Computed values

At the r2SCAN+D3(BJ) level, Ga3In5Te4Se4 [P3m1] shows an electron band mass of 0.11 m₀. At the SevenNet-0 (machine-learned potential) level, W7Nb [P4/mmm] (+1.2% uniaxial strain along [110]) shows an energy difference ΔE with respect to the unstrained lattice of 0.912 meV/atom and a σ_uniaxial (tensile > 0) of 1.475 GPa.